Compound & Symmetry & Case & Functional & Result \\
\hline
monoclinic MoReS₃Se & Pm, No. 6 & 2D sheet, 2 layers & PBE+D3(BJ) & ⟨dNN⟩ 2.408 Å; distance between the outermost atomic planes 9.521 Å; mean interlayer distance 6.081 Å \\
O1-CoO2 & P-3m1 & sheet, 4 layers & r2SCAN+D3(BJ) & vacuum work function 8.08 eV \\